compound, symmetry, case, theory, remark, result
Rb2Fe2Zn4O7, "P4_2/mnm, no. 136", -, PBE+U, -, ΔHf -1.6 eV per atom
T2-MgAl2C2, P-3m1, +2.4% biaxial strain in the (0001) plane, GLLB-SC, -, CBM effective mass 0.39 m_0
Sc2TaNbN4, "P3m1, no. 156", at 5 GPa, PBE, -, volume per atom 11 Å³/atom
BiSb3S2Te4, "Cm, no. 8", -, PBE0, -, calculated minimum vertical band gap 0.764 eV
ordered WS1.25Se0.75, "Cm, no. 8", Cm order with 50% unlike pairs, r2SCAN+D3(BJ), -, calculated minimum vertical band gap 1.549 eV
BaSrHf2O6, P4/mmm, -2% uniaxial strain along [001], AM05, doubtful, directionally averaged hole effective mass (harmonic mean) 1.191 m_0
In4AsN3, P-43m, +0.75% uniaxial strain along [001], LDA, -, "strain-induced change in total energy 0.196 meV/atom; uniaxial stress (+ tensile, − compressive) 0.527 GPa"
PbSnP2, R3m, -, PBE+D3, doubtful, CBM effective mass 0.12 m_0